Calculated properties

Calculations on interstitial Li in SiO2 (space group I-42d) with r2SCAN with HSE06 band edges (remark: further charges may be stable) yield a number of unpaired electrons in the +1 charge state of 0.00 and a number of unpaired electrons in the 0 charge state of 1.

With r2SCAN with HSE06 band edges, we obtain for Mn on the In site in AgIn₅S₈ (space group F-43m, no. 216) (crystallographic site 16e, x/a = 0.63, y/b = 0.63, z/c = 0.63) a number of unpaired electrons in the +1 charge state of 3 and a number of unpaired electrons in the 0 charge state of 4.

With r2SCAN+rVV10 with HSE06 band edges, we obtain for F on Te's site in Ga2TeSe2 (space group I41md) a number of unpaired electrons in the +1 charge state of 0.00, a number of unpaired electrons in the 0 charge state of 1 and a number of unpaired electrons in the -1 charge state of 0.00.

With r2SCAN+rVV10 with HSE06 band edges, we obtain for a Te-on-S antisite defect in Ag₂GeTe₂S (space group Cmc2₁, no. 36) (remark: Its formation energy is below zero at every Fermi level, so either the crystal takes up this defect in bulk, or a competing phase that would limit it isn't listed) a number of unpaired electrons in the 0 charge state of 0.00 and a number of unpaired electrons in the -1 charge state of 1.

With r2SCAN+rVV10 with HSE06 band edges, we obtain for Nb on the Mo site in MoS₂ (space group P6₃/mmc, no. 194) (remark: further charges may be stable; The perfect crystal gains by a distortion that a defect or a carrier set off in another calculation, so it is probably unstable at 0 K, and these numbers are for the undistorted form) a number of unpaired electrons in the 0 charge state of 1 and a number of unpaired electrons in the -1 charge state of 0.00.

With r2SCAN with HSE06 band edges, we obtain for S vacancy in Cu2GaAlSe2S2 (space group C2) a number of unpaired electrons in the +2 charge state of 0.00, a number of unpaired electrons in the 0 charge state of 0.00, a number of unpaired electrons in the -1 charge state of 1 and a number of unpaired electrons in the -2 charge state of 0.00.

With r2SCAN with HSE06 band edges, we obtain for N on the O site in benitoite-type KMgP₃O₉ (Wyckoff position 6k (0.43, 0.28, 0.25)) (remark: further charges may be stable) a number of unpaired electrons in the 0 charge state of 1 and a number of unpaired electrons in the -1 charge state of 0.00.

With r2SCAN with HSE06 band edges, we obtain for a Cs monovacancy in CsSm(CO₃)₂ (space group C2/c, no. 15) (remark: further charges may be stable) a number of unpaired electrons in the 0 charge state of 1 and a number of unpaired electrons in the -1 charge state of 0.00.

Calculations on a Sc monovacancy in Ba₃Sc₄O₉ (space group R-3m, no. 166) (6c (0, 0, 0.28)) with r2SCAN with HSE06 band edges (remark: further charges may be stable) yield a number of unpaired electrons in the +3 charge state of 0.00, a number of unpaired electrons in the +2 charge state of 1, a number of unpaired electrons in the +1 charge state of 0.00 and a number of unpaired electrons in the -3 charge state of 0.00.

With r2SCAN with HSE06 band edges, we obtain for Cl on the S site in CdBeS₂ (space group Pna2₁, no. 33) (4a site at (0.05, 0.6, 0.66)) a number of unpaired electrons in the +1 charge state of 0.00, a number of unpaired electrons in the 0 charge state of 1 and a number of unpaired electrons in the -1 charge state of 0.00.

With r2SCAN+rVV10 with HSE06 band edges, we obtain for a Sb-on-Al antisite defect in Cs₃Al₂Sb₃ (space group P2₁/m, no. 11) a number of unpaired electrons in the +1 charge state of 1, a number of unpaired electrons in the 0 charge state of 0.00, a number of unpaired electrons in the -1 charge state of 1 and a number of unpaired electrons in the -2 charge state of 0.00.

Calculations on Mn on Ga's site in AgHg2GaS4 (space group I-42m) with r2SCAN with HSE06 band edges (remark: further charges may be stable) yield a number of unpaired electrons in the +2 charge state of 2, a number of unpaired electrons in the +1 charge state of 3, a number of unpaired electrons in the 0 charge state of 4 and a number of unpaired electrons in the -1 charge state of 5.

Calculations on F on O's site in GaGeO3 (space group P-31m) with r2SCAN with HSE06 band edges yield a number of unpaired electrons in the +1 charge state of 0.00, a number of unpaired electrons in the 0 charge state of 1 and a number of unpaired electrons in the -1 charge state of 0.00.

Calculations on a Pb monovacancy in orthorhombic PbZrO₃ (4h position, fractional coordinates 0.19, 0.12, 0.5) with r2SCAN with HSE06 band edges (remark: further charges may be stable; The perfect crystal gains by a distortion that a defect or a carrier set off in another calculation, so it is probably unstable at 0 K, and these numbers are for the undistorted form) yield a number of unpaired electrons in the -1 charge state of 1 and a number of unpaired electrons in the -2 charge state of 0.00.

Calculations on As vacancy in BeSiAsP (space group I212121) with r2SCAN with HSE06 band edges yield a number of unpaired electrons in the +1 charge state of 0.00, a number of unpaired electrons in the 0 charge state of 1 and a number of unpaired electrons in the -1 charge state of 0.00.

Calculations on Cl on the O site in NbO(AsO₄) (space group P4/n, no. 85) (2c (0.25, 0.25, 0.73)) with r2SCAN with HSE06 band edges (remark: further charges may be stable) yield a number of unpaired electrons in the +1 charge state of 0.00 and a number of unpaired electrons in the 0 charge state of 1.

With r2SCAN with HSE06 band edges, we obtain for Be on B's site in CoBO3 (space group R-3c) (remark: further charges may be stable) a number of unpaired electrons in the +1 charge state of 2, a number of unpaired electrons in the 0 charge state of 1 and a number of unpaired electrons in the -1 charge state of 0.00.

With r2SCAN with HSE06 band edges, we obtain for vanadium on the Mg site in ordered MgSiAs₀.₅P₁.₅ (space group C2, no. 5) a number of unpaired electrons in the +1 charge state of 2 and a number of unpaired electrons in the 0 charge state of 3.

Calculations on Sb on Ge's site in AgInGeTe4 (space group I-4) with r2SCAN+rVV10 with HSE06 band edges (remark: further charges may be stable) yield a number of unpaired electrons in the +1 charge state of 0.00 and a number of unpaired electrons in the 0 charge state of 1.

Calculations on interstitial O in Ca₂HfO₄ (space group Pbam, no. 55) with r2SCAN with HSE06 band edges (remark: further charges may be stable) yield a number of unpaired electrons in the +1 charge state of 1, a number of unpaired electrons in the 0 charge state of 0.00, a number of unpaired electrons in the -1 charge state of 1 and a number of unpaired electrons in the -2 charge state of 0.00.

Calculations on an Ag monovacancy in K₃Ag₃As₂ (space group R-3m, no. 166) with r2SCAN+rVV10 with HSE06 band edges yield a number of unpaired electrons in the +1 charge state of 0.00, a number of unpaired electrons in the 0 charge state of 1 and a number of unpaired electrons in the -1 charge state of 0.00.

Calculations on a B monovacancy in B₂CS (space group I-42d, no. 122) with r2SCAN with HSE06 band edges yield a number of unpaired electrons in the +1 charge state of 0.00, a number of unpaired electrons in the 0 charge state of 1 and a number of unpaired electrons in the -1 charge state of 2.

With r2SCAN with HSE06 band edges, we obtain for N on the P site in beta-RuP₄ (site multiplicity 2, Wyckoff letter i, coordinates 0.27, 0.43, 0.45) (remark: further charges may be stable) a number of unpaired electrons in the +2 charge state of 0.00, a number of unpaired electrons in the +1 charge state of 1, a number of unpaired electrons in the 0 charge state of 0.00 and a number of unpaired electrons in the -1 charge state of 1.

With r2SCAN with HSE06 band edges, we obtain for Ca on the Cs site in CsNO₂ (space group P3₁21, no. 152) a number of unpaired electrons in the +1 charge state of 0.00, a number of unpaired electrons in the 0 charge state of 1 and a number of unpaired electrons in the -1 charge state of 0.00.